PbZnSe2 in R3m, sheet, 4 layers by DFT (PBE) (remark: doubtful) → EA 4.94 eV
cubic LaOF in F-43m, (110)-oriented surface, film thickness 8.2 Å by DFT (LDA) → EA 1.22 eV